Simulation summary

When O$_2$* on the Si-terminated RhSi(011) surface (MnP structure type, axes b < a < c) is calculated with r²SCAN+rVV10//rev-vdW-DF2 (remark: the same calculation in rev-vdW-DF2 missed its lab check), the adsorption energy (negative if bound) is -2.06 eV and the formation energy (against H2O(g) and H2(g)) is 2.91 eV.

When thiophene adsorbed on TiN(111), with a full layer of O in the places of the next N, and H on one O in three (undissociated, 1.08 molecules/nm²) is calculated with rev-vdW-DF2 (remark: not checked against measurements; an idealized termination), the adsorption energy (negative if bound) is -0.47 eV.

When SbEt3 adsorbed on hydroxylated α-Al2O3(0001), with 15.3 bridging OH per nm² (coverage 0.73 per nm², intact) is calculated with HSE06-D3//r²SCAN+rVV10 (remark: not checked against measurements), the adsorption energy (negative if bound) is -0.88 eV.

When aniline adsorbed on a free monolayer of MoS2, with one top S in 16 missing (undissociated, 0.72 molecules/nm²) is calculated with rev-vdW-DF2//r²SCAN+rVV10 (remark: not checked against measurements), the adsorption energy (negative if bound) is -0.61 eV.

When ethanol adsorbed on clean Ru(0001) (undissociated, 0.99 molecules/nm²) is calculated with vdW-DF2 (remark: the same calculation in r2SCAN+rVV10 missed its lab check), the adsorption energy (negative if bound) is -0.63 eV.

When NF3 adsorbed on amorphous HfO2 with 6.7 OH per nm² (coverage 0.84 per nm², intact) is calculated with HSE06-D3//r²SCAN+rVV10 (remark: not checked against measurements; one small patch, and a learned potential made the glass), the adsorption energy (negative if bound) is -0.35 eV.

When HBr(ads) on Br-precovered Mo(110) with an Br areal density of 3.6 × 10^14 cm⁻² (simulation cell of 1.12 nm² in the surface plane) is calculated with optB88-vdW//rev-vdW-DF2 (remark: the same calculation in rev-vdW-DF2 missed its lab check on clean surfaces), the adsorption energy (negative if bound) is -0.53 eV and the change in adsorption energy from the clean surface (positive if weaker) is -0.03 eV.

We ran ωB97M-V//r²SCAN+rVV10 on NH$_3$ adsorbed on fluorinated rutile TiO$_2$(110) with 5.2 terminal and 5.2 bridging F per nm² (undissociated, 0.87 molecules/nm²) (remark: not checked against measurements; depends on the slab's thickness; the surface is metastable, as it has a lower form) and found that its adsorption energy (negative if bound) is -0.82 eV.